Within revPBE, the (100) surface of LiFeAs (P4/nmm) (5.7 Å film) is found to have a DOS within ~0.2 eV of EF of 0.783 states/eV per atom, a DOS spin polarization near EF of -23.70 % and a maximum atom-resolved spin moment of 2.065 Bohr magnetons.
Within RPBE, the hexagonal HfGa (11-20) surface (P-6m2) (10.9 Å film) is found to have a calculated band gap Eg of 0.00 eV.
Within HSE06, the tetragonal CrNbO₄ (100) surface (I-4m2) (7.7 Å film) (remark: doubtful: this k-mesh is coarse for a metal) is found to have an EA of 4.10 eV.
Pb substituting for Ga in InGaTe2 (P-6m2) (12.5% Pb) was studied in PBE+D3(BJ), where its lattice constant a equals 4.234 angstrom, its unit-cell edge length c equals 16.93 angstrom, its average distance from the dopant site to its 4 nearest neighbors equals 2.929 angstrom and its lattice volume change on a per-atom basis equals 1.716 %.
Within PBE, the trigonal CuFeOSe (11-20) surface (P3m1) (5.2 Å film) (remark: not the ground state) is found to have a net magnetization of 0.91 Bohr magnetons per atom.
Within LDA, Si(Co) (q = 0) in rhombohedral CoNiSi₄ (R-3m) (24-atom cell) is found to have a DOS within ~0.4 eV of EF of 0.257 states/eV per atom.
rhombohedral LaB₃C₃ (R3m) was studied in LDA, where its DOS within ~0.4 eV of EF equals 0.204 states/eV per atom.
tetragonal Na₄Li₂MnCl₈ (I4/mmm) was studied in PBE, where its volume equals 22.6 Å^3/atom.
Within PET-OMAD-S+D3(BJ) (machine-learned potential), a 2D sheet of 3R-GaSe (3 layers) is found to have a cleavage energy Ecl of 0.51 J m-2.
Cl(C) (site 2 of 3) in rhombohedral Zr₂W₂C₃ (R3m) (1 in 12) was studied in PET-MAD-S 1.6 (machine-learned potential), where its ΔE_sub equals 1.71 eV.
Cuᵢ (q = 0) in vacancy-ordered double perovskite Rb₂PtI₆ (36-atom cell) was studied in PBEsol, where its maximum displacement of a host atom from its unrelaxed position equals 0.091 angstrom.
Within PBE, the (11-20) surface of PbSb2O6-type SrSb2O6 (P-31m) (5.4 Å film) is found to have an EA of 4.30 eV.
the B3 MgSe (110) surface (16.8 Å film) was studied in HSE06@PBE, where its ionization potential (IP) equals 6.85 eV.
Within PBEsol, the tetragonal SiTe₂ (110) surface (I-42d) (15.5 Å film) is found to have an ionization potential (IP) of 5.44 eV.
Experiment gives Na2SO4 (Fddd) a = 5.86 Å (oF56, on the paper's own axes) and a density of 2.664 g/cm³ (thenardite, 298 K). Within PBE, thenardite (Na₂SO₄) is found to have a lattice constant a of 5.942 angstrom, a unit-cell parameter b of 9.971 angstrom, a unit-cell edge length c of 12.48 angstrom, a mass per unit volume of 2.553 g cm⁻³, a mean distance to the closest neighbouring atom of 1.749 angstrom and a closest atom–atom distance of 1.502 angstrom.
Within PBE+D3(BJ), hexagonal SbVS₄ (P-6m2) is found to have a lattice constant a of 3.343 angstrom and a unit-cell edge length c of 11.93 angstrom.
Within PBE, hexagonal VTaC₂ (P-6) is found to have a DOS within ~0.4 eV of EF of 0.500 states/eV per atom.
orthorhombic Mn₂CuSn (Ama2) was studied in PBEsol, where its DOS within ~0.2 eV of EF equals 0.768 states/eV per atom, its DOS spin polarization near EF equals -1.86 % and its maximum atom-resolved spin moment equals 2.503 Bohr magnetons.
CaCN2 (R-3m) was studied in AM05, where its calculated widest gap in the density of states around EF equals 3.654 eV and its calculated energy gap between occupied and unoccupied states equals 3.654 eV.
Within PBE+D3(BJ), a 2D sheet of monoclinic Hf₂ZrSe₆ (C2/m) (1 layer) is found to have an EA of 5.04 eV.
F substituting for O in calcite CaCO3 (R-3c) (1 in 24) was studied in HSE06@PBE, where its calculated widest gap in the density of states around EF equals 5.033 eV, its calculated energy gap between occupied and unoccupied states equals 1.922 eV, its total magnetic moment per cell equals 1 Bohr magnetons and its maximum atom-resolved spin moment equals 0.269 Bohr magnetons.
Within HSE06, Sc2Au2SnGe (P-4m2) is found to have a calculated widest gap in the density of states around EF of 0.395 eV and a calculated energy gap between occupied and unoccupied states of 0.395 eV.
I substituting for Se in antifluorite Li2Se (Fm-3m) (1 in 16) was studied in r2SCAN+D4 (remark: doubtful), where its total magnetic moment per cell equals 0.111 Bohr magnetons and its maximum atom-resolved spin moment equals 0.001 Bohr magnetons.
Within optB88-vdW, Ptᵢ (q = 0) in orthorhombic PtSi (Pnma) (32-atom cell, Si-rich) (remark: doubtful: it includes the strain energy of another functional's geometry) is found to have a defect formation energy of 4.28 eV.
Hf(Zr) in cubic Zr₄H₇O (P-43m) (1 in 8) was studied in PBEsol (remark: doubtful), where its DOS within ~0.4 eV of EF equals 0.282 states/eV per atom.
Within PBEsol+D3(BJ), trigonal Ga₈Te₄Se₃S (P3m1) (remark: doubtful: it includes the strain energy of another functional's geometry) is found to have a Ga₂TeSe–Ga₂TeS mixing energy (P-6m2 endmembers as reference) of 1.077 meV atom⁻¹.
Hg substituting for Ga in GaP (P3m1) (1 in 18) was studied in PBEsol (remark: doubtful), where its ΔE_sub equals 1.79 eV.
the trigonal HfNbAlC (11-20) surface (P-3m1) (6.4 Å film) was studied in PBE, where its work function equals 3.36 eV.
Within PBE, LiNbO3-type ZnSnO₃ (R3c) is found to have a volume of 11.7 Å^3/atom.
As(Se) (site 4 of 5) in triclinic Zr₂Sn₂S₃Se₅ (P1) (1 in 10) was studied in PBE+D3(BJ), where its ΔE_sub equals 1.55 eV.
Within PBEsol, monoclinic Pd₆NiPtGe₄Si₄ (Cm) is found to have a volume of 14.9 Å^3/atom.
the C54 TiSi₂ (100) surface (Fddd) (6.0 Å film) was studied in PBE, where its DOS within ~0.2 eV of EF equals 0.694 states/eV per atom.